Simulation summary

[rev-vdW-DF2] reaction IrCp(CO)2* → Ir(CO)2* + (Cp)* on Ir(211) precovered with 7.7 NH per nm², 1.82 nm² of surface per periodic cell (remark: the barrier may be too high, as the path starts above the reactants' lowest state): Ir-C separation at the saddle point for the dissociating bond = 2.64 angstrom, transition-state imaginary-mode wavenumber with immobile slab atoms, sign dropped = 80 cm-1, net QTAIM charge on the adsorbate in the transition state = -0.48 e, zero-point energy correction to the forward activation energy = -0.05 eV